Simulation summary

Crystal	Space group	Method	r²SCAN energy gap without spin-orbit interaction [eV]
PdC10N2H8Br2Cl2	P-1, no. 2	r2SCAN	2.79
Na4Ca2TiP4	Cc, no. 9	r2SCAN	1.64
Rb4Na2BiP	P-6m2, no. 187	r2SCAN	0.36
Mg3PN	P21/m, no. 11	r2SCAN	2.03
Ca2ZrSe4	Pbam, no. 55	r2SCAN	1.13
SrBiO3	R3, no. 146	r2SCAN	2.12
K2NiF4-type C2S	I4/mmm, no. 139	r2SCAN	4.92
C12H10N2PtS2	C2/c, no. 15	r2SCAN	1.04
FrRa2Zn2F9	R3m	r2SCAN	5.47
AcHCl2	P21/m, no. 11	r2SCAN	4.60
Ag2MgGeO4	I-4, no. 82	r2SCAN	0.82
C12H13NO2	P21, no. 4	r2SCAN	4.44
C7H11NO7	P21, no. 4	r2SCAN	3.55
Tl2GeBr4	C2/m, no. 12	r2SCAN	1.84
RbCeAuSe3	Cmcm	r2SCAN	0.71
TlAgCa2Br6	R3	r2SCAN	3.79